When one H2O molecule in LaAlO₃ glass (lowest-energy interstitial site of one cell, centre 2.28 Å from the nearest pristine host atom, shortest contact with the host H···O 1.51 Å) is calculated with PBE0-D3(BJ) on r²SCAN+rVV10 geometries (remark: not checked against measurements; a learned potential made the glass; for the intact gas, which may also react with the glass; a structure isn't fully relaxed), the solution energy (relative to the free gas, negative if bound) is -1.16 eV.